When ordered Ba0.5Sr0.5Hf0.5Zr0.5O3 (F-43m) (fixed BaSrHfTiO6 cell) is calculated with DFT-r2SCAN, the mean nearest-neighbour distance is 2.188 angstrom and the ⟨d⟩ from the Zr site to its 6 NNs is 2.030 angstrom. We ran PET-OMAD-S (machine-learned potential) on ordered Ga0.25Sc0.75N (Pm) (remark: doubtful) and found that its V/N is 12.6 Å³ per atom.